DFT results

Q³ α-cristobalite SiO$_{2}$(101) surface (4.9 SiOH nm⁻²), band of the O-H stretch of weakly hydrogen-bonded OH bonded to Si (3 modes per cell) at the reacting site before the step Mg-O-H* + HfCl4 → Mg-O-HfCl3* + HCl (earlier: MgCp2 binds at O-H and loses Cp as CpH, then H2O replaces the grafted group's Cp with OH, releasing CpH), 1.6 nm² cell | rev-vdW-DF2 (remark: such values missed their lab check in r2SCAN+rVV10; other bonds also changed, which the equation doesn't show) | intensity-weighted harmonic frequency ΣI_iω_i/ΣI_i 3506 1/cm